Computed values

- α-cristobalite SiO$_2$(101) slab with 4.9 single Si–OH groups per square nanometer of surface, reaction O-SiH2(NHtBu)* + iPrOH → O-SiH2(OiPr)* + tBuNH2 (co-reactant's ligand exchange; following O-H* + SiH2(NHtBu)2 → O-SiH2(NHtBu)* + tBuNH2; the grafted Si is bonded to one O of the surface), 1.63 nm² supercell: transition-state theory on rev-vdW-DF2//r2SCAN+rVV10 (remark: r2SCAN+rVV10 missed its lab check on barriers; a higher saddle may lie on the way) log10 of the rate constant of crossing the barrier in s⁻¹ (from the adsorbed state, 100 °C) 3.2, log10 of the rate constant of crossing the barrier in s⁻¹ (from the adsorbed state, 200 °C) 5.1, log10 of the rate constant of crossing the barrier in s⁻¹ (from the adsorbed state, 300 °C) 6.3, log10 of the rate constant of crossing the barrier in s⁻¹ (from the adsorbed state, 400 °C) 7.1
- dimerized silicon (100)-(2×1) whose dimers each carry one hydrogen atom and one OH group, the latter always on the same side of the row, reaction O-H* + O-SiH3* → (O)2SiH2* + H2 (later ligand exchange; following O-H* + SiH3(NiPr2) → O-SiH3* + HNiPr2; the grafted Si is bonded to one O of the surface), 1.18 nm² supercell: transition-state theory on rev-vdW-DF2//r2SCAN+rVV10 (remark: r2SCAN+rVV10 missed its lab check on barriers; may be largely strain) log10 of the rate constant of crossing the barrier in s⁻¹ (100 °C) -8.2, log10 of the rate constant of crossing the barrier in s⁻¹ (200 °C) -4.2, log10 of the rate constant of crossing the barrier in s⁻¹ (300 °C) -1.5, log10 of the rate constant of crossing the barrier in s⁻¹ (400 °C) 0.3
- Ge(111) with a monolayer of H (one on each outermost Ge atom), etch step (*Ge)SiBr3 → *GeBr + SiBr2(g) (SiBr2 leaving), 1.25 nm² surface cell: transition-state theory on RPBE//r2SCAN+rVV10 (remark: r2SCAN+rVV10 missed its lab check on barriers; the products lie above the transition state; the saddle may be that of another motion; this method's largest rise lies between other states) log10 of the rate constant of crossing the barrier in s⁻¹ (25 °C) -5.5, log10 of the rate constant of crossing the barrier in s⁻¹ (250 °C) 2.6, log10 of the rate constant of crossing the barrier in s⁻¹ (600 °C) 7.0
- NH$_2$/NH-terminated β-Si$_3$N$_4$(0001) (6.0 NH$_2$/nm², 6.0 NH/nm²), etch step (*N)2(*NH)SnF + HF(g) + H2O(g) → (*N)2SnF2···*NH2 + H2O(g) (HF adding across the Sn-N back bond (to *NH), with H2O as the proton's relay; Sn in place of the reacting Si atom), 1.50 nm² surface cell: transition-state theory on RPBE//r2SCAN+rVV10 (remark: r2SCAN+rVV10 missed its lab check on barriers; a lower path may exist) log10 of the rate constant of crossing the barrier in s⁻¹ (from the adsorbed state, 25 °C) -12.2, log10 of the rate constant of crossing the barrier in s⁻¹ (from the adsorbed state, 250 °C) -1.8, log10 of the rate constant of crossing the barrier in s⁻¹ (from the adsorbed state, 600 °C) 3.7
- hydroxylated α-Al$_2$O$_3$(0001) (15.3 bridging OH nm⁻²), reaction O-H* + Si3H8 → O-SiH2(SiH3)* + SiH4 (first ligand exchange), 1.37 nm² supercell: transition-state theory on r2SCAN+rVV10 (remark: this method missed its lab check on barriers) log10 of the rate constant of crossing the barrier in s⁻¹ (from the adsorbed state, 300 °C) -0.9, log10 of the rate constant of crossing the barrier in s⁻¹ (from the adsorbed state, 400 °C) 1.0
- Cl-terminated Si$_{0.5}$Ge$_{0.5}$(100)-(2×1) with one Cl per dimer atom, etch step (*Ge)2SiCl2 → the surface without it + SiCl2(g) (SiCl2 leaving; once the site has reacted with 1 HCl), at the Si that starts bonded to Cl at 2.05, Cl at 2.07, Ge at 2.40 and Ge at 2.41 Å, whose 2.41 Å bond breaks, whose 2.40 Å bond breaks, 1.22 nm² cell: transition-state theory on HSE06-D3(BJ)//r2SCAN+rVV10 (remark: r2SCAN+rVV10 missed its lab check on barriers; includes the strain of a crowded layer; one random arrangement of the alloy; the products lie above the transition state; the saddle may be that of another motion) log10 of the rate constant of crossing the barrier in s⁻¹ (25 °C) -18.7, log10 of the rate constant of crossing the barrier in s⁻¹ (250 °C) -4.7, log10 of the rate constant of crossing the barrier in s⁻¹ (600 °C) 2.8